At the transition-state theory on CCSD(T)//PBE0-D3(BJ) level, the gas-phase reaction SnH3(NMe2) → SnH4 + MeN=CH2 (remark: not checked against measurements) shows a log10 of the high-pressure-limit rate constant in s⁻¹ at 200 °C of -16.6, a log10 of the high-pressure-limit rate constant in s⁻¹ at 300 °C of -11.3 and a log10 of the high-pressure-limit rate constant in s⁻¹ at 400 °C of -7.7. At the transition-state theory on ωB97M(2)//PBE0-D3(BJ) level, the gas-phase reaction Hf(NHtBu)4 → Hf(NH2)(NHtBu)3 + Me2C=CH2 (remark: not checked against measurements) shows a log10 of the high-pressure-limit rate constant in s⁻¹ at 200 °C of -19.3, a log10 of the high-pressure-limit rate constant in s⁻¹ at 300 °C of -13.6 and a log10 of the high-pressure-limit rate constant in s⁻¹ at 400 °C of -9.5. According to transition-state theory on ωB97M(2)//PBE0-D3(BJ), the gas-phase reaction GeMe3(OtBu) → GeMe3(OH) + Me2C=CH2 (remark: not checked against measurements) has a log10 of the high-pressure-limit rate constant in s⁻¹ at 200 °C of -13.4, a log10 of the high-pressure-limit rate constant in s⁻¹ at 300 °C of -8.6 and a log10 of the high-pressure-limit rate constant in s⁻¹ at 400 °C of -5.3. At the transition-state theory on ωB97M-V//PBE0-D3(BJ) level, the gas-phase reaction SbH2(iPr) → SbH + C3H8 (remark: not checked against measurements; the products need a change of spin) shows a log10 of the high-pressure-limit rate constant in s⁻¹ at 200 °C of -6.2, a log10 of the high-pressure-limit rate constant in s⁻¹ at 300 °C of -2.8 and a log10 of the high-pressure-limit rate constant in s⁻¹ at 400 °C of -0.3. According to transition-state theory on PBE0-D3(BJ), the gas-phase reaction AsH2(NCO) → AsH + HNCO (remark: not checked against measurements; the products need a change of spin) has a log10 of the high-pressure-limit rate constant in s⁻¹ at 200 °C of -9.5, a log10 of the high-pressure-limit rate constant in s⁻¹ at 300 °C of -5.5 and a log10 of the high-pressure-limit rate constant in s⁻¹ at 400 °C of -2.6. According to transition-state theory on ωB97M-V//PBE0-D3(BJ), the gas-phase reaction GeH3(tBu) → GeH2 + isobutane (remark: not checked against measurements) has a log10 of the high-pressure-limit rate constant in s⁻¹ at 200 °C of -13.9, a log10 of the high-pressure-limit rate constant in s⁻¹ at 300 °C of -9.0 and a log10 of the high-pressure-limit rate constant in s⁻¹ at 400 °C of -5.6. According to transition-state theory on r²SCAN-D4//PBE0-D3(BJ), the gas-phase reaction P(iBu)3 → PH(iBu)2 + Me2C=CH2 (remark: not checked against measurements) has a log10 of the high-pressure-limit rate constant in s⁻¹ at 200 °C of -17.7, a log10 of the high-pressure-limit rate constant in s⁻¹ at 300 °C of -12.2 and a log10 of the high-pressure-limit rate constant in s⁻¹ at 400 °C of -8.3. According to transition-state theory on CCSD(T)//PBE0-D3(BJ), the gas-phase reaction AlH2(iBu) → AlH3 + Me2C=CH2 (remark: not checked against measurements; the saddle lies below the separated products) has a log10 of the high-pressure-limit rate constant in s⁻¹ at 200 °C of 1.4, a log10 of the high-pressure-limit rate constant in s⁻¹ at 300 °C of 3.4 and a log10 of the high-pressure-limit rate constant in s⁻¹ at 400 °C of 4.8. According to transition-state theory on ωB97M-V//PBE0-D3(BJ), the gas-phase reaction SiH3(NMe2) → SiH(NMe2) + H2 (remark: not checked against measurements) has a log10 of the high-pressure-limit rate constant in s⁻¹ at 200 °C of -14.8, a log10 of the high-pressure-limit rate constant in s⁻¹ at 300 °C of -9.8 and a log10 of the high-pressure-limit rate constant in s⁻¹ at 400 °C of -6.3. According to transition-state theory on CCSD(T)//PBE0-D3(BJ), the gas-phase reaction InMe2(iPr) → InHMe2 + propene (remark: not checked against measurements) has a log10 of the high-pressure-limit rate constant in s⁻¹ at 200 °C of -4.7, a log10 of the high-pressure-limit rate constant in s⁻¹ at 300 °C of -1.7 and a log10 of the high-pressure-limit rate constant in s⁻¹ at 400 °C of 0.4. According to transition-state theory on ωB97M(2)//ωB97M-V, the gas-phase reaction Ti(iBu)4 → TiH(iBu)3 + Me2C=CH2 (remark: not checked against measurements; the saddle lies below the separated products) has a log10 of the high-pressure-limit rate constant in s⁻¹ at 200 °C of 0.0, a log10 of the high-pressure-limit rate constant in s⁻¹ at 300 °C of 2.2 and a log10 of the high-pressure-limit rate constant in s⁻¹ at 400 °C of 3.8. According to transition-state theory on r²SCAN-D4//PBE0-D3(BJ), the gas-phase reaction Si(NMe2)3(OtBu) → Si(NMe2)3(OH) + Me2C=CH2 (remark: not checked against measurements) has a log10 of the high-pressure-limit rate constant in s⁻¹ at 200 °C of -9.7, a log10 of the high-pressure-limit rate constant in s⁻¹ at 300 °C of -5.6 and a log10 of the high-pressure-limit rate constant in s⁻¹ at 400 °C of -2.7. According to transition-state theory on PBE0-D3(BJ), the gas-phase reaction GaMe2(NHiPr) → GaHMe2 + HN=CMe2 (remark: not checked against measurements; the saddle lies below the separated products) has a log10 of the high-pressure-limit rate constant in s⁻¹ at 200 °C of -2.2, a log10 of the high-pressure-limit rate constant in s⁻¹ at 300 °C of 0.5 and a log10 of the high-pressure-limit rate constant in s⁻¹ at 400 °C of 2.4. According to transition-state theory on CCSD(T)//PBE0-D3(BJ), the gas-phase reaction Be(OiPr)2 → Be(OH)(OiPr) + propene (remark: not checked against measurements) has a log10 of the high-pressure-limit rate constant in s⁻¹ at 200 °C of -16.5, a log10 of the high-pressure-limit rate constant in s⁻¹ at 300 °C of -11.2 and a log10 of the high-pressure-limit rate constant in s⁻¹ at 400 °C of -7.5. At the transition-state theory on r²SCAN-D4//PBE0-D3(BJ) level, the gas-phase reaction ZnCl(NHMe) → ZnHCl + HN=CH2 (remark: not checked against measurements) shows a log10 of the high-pressure-limit rate constant in s⁻¹ at 200 °C of -6.5, a log10 of the high-pressure-limit rate constant in s⁻¹ at 300 °C of -3.1 and a log10 of the high-pressure-limit rate constant in s⁻¹ at 400 °C of -0.7. According to transition-state theory on PBE0-D3(BJ), the gas-phase reaction SiH3(NHtBu) → SiH3(NH2) + Me2C=CH2 (remark: not checked against measurements) has a log10 of the high-pressure-limit rate constant in s⁻¹ at 200 °C of -17.6, a log10 of the high-pressure-limit rate constant in s⁻¹ at 300 °C of -12.0 and a log10 of the high-pressure-limit rate constant in s⁻¹ at 400 °C of -8.2. According to transition-state theory on r²SCAN-D4//PBE0-D3(BJ), the gas-phase reaction SnMe3(NEt2) → SnMe3(NHEt) + C2H4 (remark: not checked against measurements) has a log10 of the high-pressure-limit rate constant in s⁻¹ at 200 °C of -13.3, a log10 of the high-pressure-limit rate constant in s⁻¹ at 300 °C of -8.6 and a log10 of the high-pressure-limit rate constant in s⁻¹ at 400 °C of -5.4. At the transition-state theory on r²SCAN-D4//PBE0-D3(BJ) level, the gas-phase reaction Hf(NEt2)4 → HfH(NEt2)3 + EtN=CHMe (remark: not checked against measurements; the saddle lies below the separated products) shows a log10 of the high-pressure-limit rate constant in s⁻¹ at 200 °C of -5.1, a log10 of the high-pressure-limit rate constant in s⁻¹ at 300 °C of -1.9 and a log10 of the high-pressure-limit rate constant in s⁻¹ at 400 °C of 0.3. At the transition-state theory on ωB97M-V//PBE0-D3(BJ) level, the gas-phase reaction SnH3(NiPr2) → SnH3(NHiPr) + propene (remark: not checked against measurements) shows a log10 of the high-pressure-limit rate constant in s⁻¹ at 200 °C of -15.4, a log10 of the high-pressure-limit rate constant in s⁻¹ at 300 °C of -10.3 and a log10 of the high-pressure-limit rate constant in s⁻¹ at 400 °C of -6.7. At the transition-state theory on ωB97M(2)//PBE0-D3(BJ) level, the gas-phase reaction AlCl2(NHEt) → AlHCl2 + HN=CHMe (remark: not checked against measurements; the saddle lies below the separated products) shows a log10 of the high-pressure-limit rate constant in s⁻¹ at 200 °C of -3.9, a log10 of the high-pressure-limit rate constant in s⁻¹ at 300 °C of -1.0 and a log10 of the high-pressure-limit rate constant in s⁻¹ at 400 °C of 1.1. According to transition-state theory on r²SCAN-D4//PBE0-D3(BJ), the gas-phase reaction Se(NiPr2)2 → Se(NHiPr)(NiPr2) + propene (remark: not checked against measurements) has a log10 of the high-pressure-limit rate constant in s⁻¹ at 200 °C of -14.5, a log10 of the high-pressure-limit rate constant in s⁻¹ at 300 °C of -9.7 and a log10 of the high-pressure-limit rate constant in s⁻¹ at 400 °C of -6.3. At the transition-state theory on r²SCAN-D4//PBE0-D3(BJ) level, the gas-phase reaction V(NtBu)(OtBu)3 → V(NtBu)(OH)(OtBu)2 + Me2C=CH2 (remark: not checked against measurements) shows a log10 of the high-pressure-limit rate constant in s⁻¹ at 200 °C of -7.7, a log10 of the high-pressure-limit rate constant in s⁻¹ at 300 °C of -3.8 and a log10 of the high-pressure-limit rate constant in s⁻¹ at 400 °C of -1.1. At the transition-state theory on ωB97M(2)//PBE0-D3(BJ) level, the gas-phase reaction Ga(NEt2)3 → GaH(NEt2)2 + EtN=CHMe (remark: not checked against measurements) shows a log10 of the high-pressure-limit rate constant in s⁻¹ at 200 °C of -6.0, a log10 of the high-pressure-limit rate constant in s⁻¹ at 300 °C of -2.6 and a log10 of the high-pressure-limit rate constant in s⁻¹ at 400 °C of -0.3. At the transition-state theory on r²SCAN-D4//PBE0-D3(BJ) level, the gas-phase reaction Ge(vinyl)Cl3 → GeHCl3 + C2H2 (remark: not checked against measurements) shows a log10 of the high-pressure-limit rate constant in s⁻¹ at 200 °C of -29.9, a log10 of the high-pressure-limit rate constant in s⁻¹ at 300 °C of -22.3 and a log10 of the high-pressure-limit rate constant in s⁻¹ at 400 °C of -17.0. According to transition-state theory on CCSD(T)//PBE0-D3(BJ), the gas-phase reaction SiH3(NEt2) → SiH2 + HNEt2 (remark: not checked against measurements) has a log10 of the high-pressure-limit rate constant in s⁻¹ at 200 °C of -17.3, a log10 of the high-pressure-limit rate constant in s⁻¹ at 300 °C of -11.9 and a log10 of the high-pressure-limit rate constant in s⁻¹ at 400 °C of -8.1. According to transition-state theory on CCSD(T)//PBE0-D3(BJ), the gas-phase reaction Ti(NEt2)(OMe)3 → Ti(NHEt)(OMe)3 + C2H4 (remark: not checked against measurements) has a log10 of the high-pressure-limit rate constant in s⁻¹ at 200 °C of -17.6, a log10 of the high-pressure-limit rate constant in s⁻¹ at 300 °C of -12.2 and a log10 of the high-pressure-limit rate constant in s⁻¹ at 400 °C of -8.4. At the transition-state theory on CCSD(T)//PBE0-D3(BJ) level, the gas-phase reaction Si(iPr)(OMe)3 → SiH(OMe)3 + propene (remark: not checked against measurements) shows a log10 of the high-pressure-limit rate constant in s⁻¹ at 200 °C of -26.6, a log10 of the high-pressure-limit rate constant in s⁻¹ at 300 °C of -19.7 and a log10 of the high-pressure-limit rate constant in s⁻¹ at 400 °C of -14.9. According to transition-state theory on ωB97M-V//PBE0-D3(BJ), the gas-phase reaction InH2(OEt) → InH + EtOH (remark: not checked against measurements) has a log10 of the high-pressure-limit rate constant in s⁻¹ at 200 °C of -7.7, a log10 of the high-pressure-limit rate constant in s⁻¹ at 300 °C of -4.0 and a log10 of the high-pressure-limit rate constant in s⁻¹ at 400 °C of -1.5. At the transition-state theory on CCSD(T)//PBE0-D3(BJ) level, the gas-phase reaction ZrEt(NMe2)3 → ZrH(NMe2)3 + C2H4 (remark: not checked against measurements) shows a log10 of the high-pressure-limit rate constant in s⁻¹ at 200 °C of -2.8, a log10 of the high-pressure-limit rate constant in s⁻¹ at 300 °C of -0.1 and a log10 of the high-pressure-limit rate constant in s⁻¹ at 400 °C of 1.9. According to transition-state theory on r²SCAN-D4//PBE0-D3(BJ), the gas-phase reaction SiF3(O2CH) → SiHF3 + CO2 (remark: not checked against measurements) has a log10 of the high-pressure-limit rate constant in s⁻¹ at 200 °C of -10.7, a log10 of the high-pressure-limit rate constant in s⁻¹ at 300 °C of -6.6 and a log10 of the high-pressure-limit rate constant in s⁻¹ at 400 °C of -3.7. At the transition-state theory on ωB97M-V//PBE0-D3(BJ) level, the gas-phase reaction GaCl2(NHtBu) → GaCl2(NH2) + Me2C=CH2 (remark: not checked against measurements) shows a log10 of the high-pressure-limit rate constant in s⁻¹ at 200 °C of -18.9, a log10 of the high-pressure-limit rate constant in s⁻¹ at 300 °C of -13.2 and a log10 of the high-pressure-limit rate constant in s⁻¹ at 400 °C of -9.2. According to transition-state theory on CCSD(T)//PBE0-D3(BJ), the gas-phase reaction GaH2Cl → GaH + HCl (remark: not checked against measurements) has a log10 of the high-pressure-limit rate constant in s⁻¹ at 200 °C of -11.0, a log10 of the high-pressure-limit rate constant in s⁻¹ at 300 °C of -6.7 and a log10 of the high-pressure-limit rate constant in s⁻¹ at 400 °C of -3.6.